First-principles data

| Crystal | Symmetry | Method | Result |
|---|---|---|---|
| ZnMg4Ca | Pmma, #51 | r²SCAN | atomic volume 24 Å3/atom |
| Cs4AuICl2 | I4/mmm | HSE | calculated band gap 3.9 eV |